DD-PBE0 on HSE06 geometries predicts that a nearest-neighbor Ga_Al–La_Al pair in α-Al2O3 (space group R-3c, no. 167) (charge +2, spin 1, about C1 symmetry, nucleus: O with 3 Al at 1.86 to 1.95 Å, 1 O at 2.11 Å and 1 La at 2.23 Å, 5.31 Å from the atom with the most spin) has a ¹⁷O isotropic hyperfine coupling constant of -38.5 MHz, an A_dip(¹⁷O) (A∥ = A_iso + 2A_dip) of -28.3 MHz, a ¹⁷O CQ of -4.92 MHz and a Voronoi atomic spin population ρ of 0.328 electrons.
DD-PBE0 on HSE06 geometries predicts that a nearest-neighbor Al_Zr–Sc_Zr pair in monoclinic ZrO2 (space group P21/c, no. 14) (charge -1, spin 1/2, about C1 symmetry, nucleus: O with 3 Zr at 2.05 to 2.19 Å, 2.77 Å from the atom with the most spin) (remark: this charge is never the stable one) has a ¹⁷O isotropic hyperfine coupling constant of -7.71 MHz, an A_dip(¹⁷O) (A∥ = A_iso + 2A_dip) of -6.48 MHz, a ¹⁷O CQ of 1.02 MHz and a Voronoi atomic spin population ρ of 0.036 electrons.
DD-PBE0 on HSE06 geometries predicts that a nearest-neighbor La_Hf–Ta_Hf pair in orthorhombic HfO2 (space group Pca21, no. 29) (charge -3, spin 1/2, about C1 symmetry, nucleus: O with 1 Ta at 2.00 Å, 1 Hf at 2.04 Å and 1 La at 2.45 Å, 2.0 Å from the atom with the most spin) (remark: the electron may be partly the host's own) has a ¹⁷O isotropic hyperfine coupling constant of -1.14 MHz, an A_dip(¹⁷O) (A∥ = A_iso + 2A_dip) of -6.73 MHz, a ¹⁷O CQ of 2.03 MHz and a Voronoi atomic spin population ρ of 0.060 electrons.